First-principles data

[r2SCAN-D4//ωB97X-D3(BJ)] the gas-phase dissociative ionization e⁻ + Mo(CO)2(PF3) → Mo(CO)(PF3)⁺ + CO + 2 e⁻ (remark: not checked against measurements; a ground state's spin is unsure): thermochemical threshold at 0 K = 10.06 eV
[r²SCAN] O-vacancy defect in an a-In-Ga-O film composition of In:Ga = 2:1 (atomic), average of all samples (remark: a learned potential made the glass; not checked against measurements; the RPA puts such levels lower in energy; some of its traps are shallow in r2SCAN, and may ionise in a larger cell): energy separation EC − ET for the +2/0 transition between the lowest-energy sites of the two charge states = -0.65 eV
[scalar-relativistic r2SCAN] isolated system of one neutral tellurium atom and one neutral lead atom, lowest-energy state found, zero impact parameter, as a function of c.m. collision energy (remark: not checked against measurements): minimum approach distance at an energy of 300 eV = 1.049 Å, minimum approach distance at an energy of 1000 eV = 0.786 Å, minimum approach distance at an energy of 3000 eV = 0.576 Å
[HSE06 ΔSCF on r2SCAN+rVV10 geometries] α-cristobalite SiO2(101) with 4.9 single silanols per nm², Hf atom (in C4H13HfN2O; bonded to 2 N and O, and to 2 O of the surface) of the adsorbed product of the step O-Hf(C5H5)(NMe2)2* + H2O → O-Hf(NMe2)2(OH)* + CpH (earlier: HfCp(NMe2)3 binds at O-H and loses NMe2 as HNMe2), coverage 0.61 per nm² (remark: its lab check passed, but had no case like this; its calibration, in a metal, may not carry over; the product may have lower forms; less sure for a transition metal in a compound): Hf 4f7/2 core ionization energy (relative to the vacuum level of the surface with no adsorbate, calibrated using one experimental peak) = 21.83 eV
[transition-state theory with Eckart tunneling on PBE0-D3(BJ)//ωB97X-D3(BJ)] gas-phase reaction CoCp(CO)2 + C6H5OH → Co(OC6H5)(CO)2 + CpH, second reactant: a molecular model of a phenolic hydroxyl; surface modeled: an oxidised carbon mask, or a resist (remark: not checked against measurements; needs a change of spin, so may be far slower): decadic logarithm of the infinite-pressure rate coefficient in cm³ s⁻¹ molecule⁻¹ for the triplet route at 100 °C = -26.6, decadic logarithm of the infinite-pressure rate coefficient in cm³ s⁻¹ molecule⁻¹ for the triplet route at 200 °C = -24.1, decadic logarithm of the infinite-pressure rate coefficient in cm³ s⁻¹ molecule⁻¹ for the triplet route at 300 °C = -22.4, decadic logarithm of the infinite-pressure rate coefficient in cm³ s⁻¹ molecule⁻¹ for the triplet route at 400 °C = -21.2
[ωB97M-V//r2SCAN+rVV10] F-covered bixbyite In2O3(111) with 3.4 F atoms per nm², reaction In(acac)* + F* + Hacac(g) → In(acac)2* + HF(g) at a top In atom (originally bonded to 3 O and 3 F), 1.78 nm² supercell (remark: not checked against measurements; a state may be metastable): ΔE of ligand uptake = 0.08 eV
[LDA] wurtzite Al0.83Sc0.17N containing 2.08 at.% gadolinium relative to total cations, fully relaxed, single Al39Sc8GdN48 SQS: c-axis longitudinal acoustic velocity with piezoelectric stiffening = 9.30 km s⁻¹
[HSE06 on r2SCAN+rVV10 geometries] tetragonal (P42/nmc) Hf0.5Zr0.5O2 with Nd on 12.5% of the cation sites and compensating vacancies on 3.12% of the O sites, stress-free, one quasi-random Hf14Zr14Nd4O62 cell (remark: not checked against measurements; 4f levels left out): highest occupied level relative to that of the polar Pca2_1 phase, aligned at the anions = 0.00 eV, ΔE_CBM vs polar Pca21 phase (anion alignment) = 0.35 eV
[rev-vdW-DF2] elementary step SiHF* → SiH* + F* on the Si termination of C54-TiSi2(111) at 17.6 nm⁻² Si precoverage, supercell area of 1.36 nm² (remark: not checked against measurements; the surface itself rearranges; the layer rearranges into a lower form than its reference; an adsorbed state may be short-lived; the layer has a lower arrangement that the search missed; the search may have missed a lower arrangement of the layer): ΔEr (each adsorbed species calculated separately) = 0.16 eV
[harmonic transition-state theory on optB88-vdW//rev-vdW-DF2] reaction AlCpCl* → AlCl* + (Cp)* on Al/Co-terminated CoAl(110) (remark: the same calculation in rev-vdW-DF2 missed its lab check on barriers): log10(k1/s⁻¹), forward step, T = 200 °C = 9.4, log10(k1/s⁻¹), forward step, T = 300 °C = 10.1, log10(k1/s⁻¹), forward step, T = 400 °C = 10.6, log10 of the site-normalized backward rate constant in s⁻¹ at unit coverages, 300 °C = 10.9
[r²SCAN] Pd2Si (P-62m), interstitial N, under 1 bar each of NH3 and H2, if no compound forms (remark: not checked against measurements): log₁₀ ceq (dissolved N atoms per host atom, T = 100 °C) = -34.0, log₁₀ ceq (dissolved N atoms per host atom, T = 400 °C) = -18.2, log₁₀ ceq (dissolved N atoms per host atom, T = 800 °C) = -10.7
[transition-state theory on HSE06-D3(BJ)//r2SCAN+rVV10] hydroxylated monoclinic ZrO2(-111) with 4.5 bridging OH nm⁻², reaction Ru(tmm)(CO)3 → Ru(tmm)(CO)2* + CO (Ru(tmm)(CO)3 = tricarbonyl(trimethylenemethane)ruthenium) at a full inhibitor layer of acetylacetone (enol) (bound by Hacac + OH* → C5H7O2* + H2O; 3.0 per nm²), 1.33 nm² surface unit cell, gas-phase pressure of 10 Pa (remark: not checked against measurements; from a constrained structure, not a true saddle; the final products' energy is unknown; with estimated vibrations): log10 of the net rate per site in s⁻¹ at 150 °C, ignoring competing reactions = -45.7, log10 of the net rate per site in s⁻¹ at 250 °C, ignoring competing reactions = -37.1, log10 of the net rate per site in s⁻¹ at 350 °C, ignoring competing reactions = -31.2
[ωB97M-V/SMD//B3LYP-D4] the second intermediate in the aqueous cleavage of the Si-O bond of Si(OH)3-OAl(OH)3⁻ (a cluster model of a silicate of Al) by HF2⁻, 3 further explicit waters, etchant at 1 mol/L, associative path; at this point: adduct (remark: continuum solvation is poor at so high a charge): Si(central)–O(leaving) Wiberg index = 0.42, q_IAO(central Si) = 1.91 e, leaving-oxygen IAO charge = -0.90 e, new-bond Si–F Wiberg index = 0.49
[r2SCAN+rVV10] otherwise H-covered Si(110), band of the Si-H stretch of SiH3 bonded to Ge (one mode per cell) at the reacting site before the step SiH3* → SiH* + H2(g) (at two bonded surface atoms (Ge-SiH3 and Ge-H)), 1.3 nm² cell: harmonic wavenumber = 2245 1/cm, ν_anh (Morse estimate) = 2168 1/cm, harmonic frequency with H replaced by D = 1619 1/cm
[ωB97M-V//ωB97X-D3(BJ)] the gas-phase ion-pair formation e⁻ + SiMe2Cl → SiMeCl⁺ + CH3⁻ + e⁻ (remark: not checked against measurements): thermochemical threshold at 0 K = 10.79 eV
[r2SCAN+rVV10] restructured, hydroxylated h-La2O3(0001) surface bearing OH, after uptake of 6.7 HCl molecules per nm², 1.20 nm² supercell (remark: a rebuilt layer, which a real surface needn't reach): E_vac(modified) − E_vac(unmodified), each relative to the potential deep in the slab = 1.67 eV
[r2SCAN + Landauer transport] (501)[010] symmetric tilt grain boundary in C11b WSi2 (remark: this method missed its lab check on pure metals' clean boundaries; sensitive to the cell, as the crystal has few channels; may not be converged): resistance–area product (RA) = 8.13 fΩ m², average reflection probability R = 51.6 %, Landauer conductance per unit cross-sectional area = 0.06348 ×10¹⁵ S/m²
[one-shot HSE06 on r2SCAN+rVV10 orbitals and geometries] unsupported 8-cation-layer HfO2 (110) slab cleaved from the monoclinic P21/c phase, after adsorption of 3 HCl per 38 Å² on each of the two surfaces (remark: not checked against measurements; some molecules are loosely bound and turn easily; sensitive to the arrangement of H; the k-mesh can miss a band edge): electron affinity from the bulk band edge for the surface with the higher vacuum level = 3.79 eV, bulk-referenced electron affinity (lower-vacuum-level side) = 3.76 eV
[harmonic transition-state theory on RPBE//rev-vdW-DF2] SiH3CH2CHCH2(a) → CH2CHCH2(a) + SiH3(a) at the Si-terminated CoSi2(111) surface (remark: the reactant is unbound in this method, so this means little): log10(k1/s⁻¹), forward step, T = 200 °C = -2.5, log10(k1/s⁻¹), forward step, T = 300 °C = 0.1, log10(k1/s⁻¹), forward step, T = 400 °C = 1.9
[r2SCAN+rVV10] hexagonal wurtzite Zn0.67Mg0.33O with 4.17% anion-site S doping, fully relaxed, single Zn32Mg16O46S2 SQS, single domain: clamped-ion contribution to the piezoelectric constant e33 = -0.48 C m⁻², internal-strain contribution to the piezoelectric constant e33 = 1.93 C m⁻², clamped-ion C33 = 286 GPa
[rev-vdW-DF2] RhF6(g) + 3/2 CH3OH(g) → Rh(s) + 3/2 CO(g) + 6 HF(g) (remark: this method missed its lab check, putting depositions too far uphill): reaction energy (electronic) = -4.93 eV, ΔG at 200 °C with each gas at 1 bar = -8.56 eV, ΔG at 300 °C with each gas at 1 bar = -9.26 eV, ΔG at 400 °C with each gas at 1 bar = -9.96 eV
[transition-state theory on r2SCAN+rVV10] bare Cu(100), HfCl4 adsorbed on a full inhibitor layer of (dimethylamino)trimethylsilane (bound by SiMe3(NMe2) → SiC5H14N* + ½ H2; 2.0 per nm²), 1.01 nm² cell (remark: not checked against measurements; it binds more strongly between the inhibitors; rates may be too high at low temperature; with estimated vibrations): Ea(molecular desorption, 250 °C) in the Arrhenius rate law = 0.94 eV, lg(A/s⁻¹) for desorption of the undissociated molecule, T = 250 °C = 15.9, decadic logarithm of the molecular desorption rate constant in s⁻¹ at 150 °C = 4.6, decadic logarithm of the molecular desorption rate constant in s⁻¹ at 250 °C = 6.8, decadic logarithm of the molecular desorption rate constant in s⁻¹ at 350 °C = 8.3
[ωB97X-D3(BJ)] complex of Al(C2H5)(CH3)Cl with Zn(C2H5)(CH3) formed when Al(CH3)2Cl and Zn(C2H5)2 exchange ligands in the gas phase, spin singlet: ΔS with respect to the free reactants at 298 K and 1 bar = -181.1 J/(mol K), chlorine–zinc interatomic distance for the additional bond joining the reactants = 2.46 Å, Cl-Zn Mayer bond order (extra bond between the reactants) = 0.43, Hirshfeld fragment charge (first reactant) = -0.07 e
[DD-r2SCAN] corundum (alumina), Co_i, N↑ − N↓ equivalent to 2 μB at q = +3 and 3 μB at q = +2, higher-lying local minimum at q = +3 (remark: a lower electronic state was found): E(3+/2+) - E_VBM = 1.57 eV, E_CBM - E(3+/2+) = 8.58 eV
[ωB97M-V/SMD//B3LYP-D4 with no outer waters and a literature proton hydration energy] exchange equilibrium [GeCl3(OH)3]^2- + Cl^- + H^+ <=> [GeCl4(OH)2]^2- + H2O in aqueous medium (remark: not checked against measurements, and ωB97M-V/SMD's mean absolute error on binding constants is 8.1 log units): logarithm of the equilibrium constant (log_10 K) at 25 °C = 5.4, standard Gibbs free energy of reaction at 25 °C = -30.7 kJ mol⁻¹
[r²SCAN] amorphous Ga-Zn oxide (Ga:Zn = 5:1), O atom (bonded to 3 Ga; 2.48 Å from the defect) at interstitial H (charge -1; as H on metal; nearest metals Ga at 1.7 Å, Ga at 2.0 Å, Ga at 2.5 Å, Zn at 2.9 Å and Ga at 3.1 Å) (remark: not checked against measurements; a learned potential made the glass; usually not the lowest form at this charge; without the cell's charged background, about 0.2 eV higher per unit of positive charge; with the core hole its sign may differ): ΔEB(O 1s, initial state) with respect to the pristine-film O average = 0.33 eV, initial-state O 1s core-level shift (CLS) from the same atom's binding energy in the pristine structure = -0.36 eV
[rev-vdW-DF2 on r2SCAN+rVV10 geometries] hydrogenated amorphous SiC with 42 atomic percent hydrogen (simulated as Si40C44H60), one CO molecule, one cell, at the bottleneck, ring composition Si10C10, d(center–nearest atom, pristine glass) = 1.61 Å, contact d_min = 1.85 Å (C···H) (remark: not checked against measurements; the glass is a bond-switching model; for the intact gas, which may also react with the glass): activation energy for permeation, from the gas phase to the top of the easiest path through the glass = 1.78 eV, diffusion barrier (highest point on the lowest-barrier path through the glass, relative to the lowest-energy site) = 2.14 eV
[B2GP-PLYP-D3(BJ)//ωB97X-D3(BJ)] gas-phase dissociation Ru(CO)4(thf) → Ru(CO)4 + THF, thf: tetrahydrofuran (remark: not checked against measurements): D_0 = 0.71 eV
[harmonic transition-state theory on r2SCAN+rVV10//rev-vdW-DF2] the reaction N2H4* → 2 NH2* on Ir(111) precovered with 1.9 (MeCp) per nm², 1.61 nm² cell (remark: the same calculation in rev-vdW-DF2 missed its lab check on clean surfaces' barriers): log10(k1/s⁻¹), forward step, T = 200 °C = 9.0, log10(k1/s⁻¹), forward step, T = 300 °C = 9.5, log10(k1/s⁻¹), forward step, T = 400 °C = 9.9, log10 of the site-normalized backward rate constant in s⁻¹ at unit coverages, 300 °C = 0.0
[scalar-relativistic r2SCAN] an isolated pair of neutral Ar and Bi atoms, lowest electronic state found, relative to the separate atoms (remark: not checked against measurements; lacks spin-orbit coupling, which matters here): energy relative to the separated atoms at R = 1 Å = 193.6 eV, energy relative to the separated atoms at R = 1.1 Å = 132.3 eV, energy relative to the separated atoms at R = 1.2 Å = 91.51 eV, energy relative to the separated atoms at R = 1.3 Å = 63.65 eV, energy relative to the separated atoms at R = 1.4 Å = 44.35 eV, energy relative to the separated atoms at R = 1.5 Å = 30.96 eV
[r²SCAN] a-InGaZnO4, O atom (bonded to 1 In, 2 Ga and 1 Zn; 2.61 Å from the defect) at an O vacancy holding two H (charge 0; as two H on metals; the missing O was bonded to 3 In and 1 Zn; nearest metals Zn at 1.9 Å, In at 2.2 Å, In at 2.2 Å, In at 2.3 Å and Zn at 3.0 Å) (remark: such values missed their lab check; a learned potential made the glass): ¹⁷O C_Q = 1.34 MHz, asymmetry parameter of the nuclear quadrupole interaction = 0.84
[B2GP-PLYP-D3(BJ)//ωB97X-D3(BJ)] the gas-phase dissociation Zr(SH)2 → Zr(SH) + SH (remark: not checked against measurements; a ground state's spin is unsure): D_0 = 4.20 eV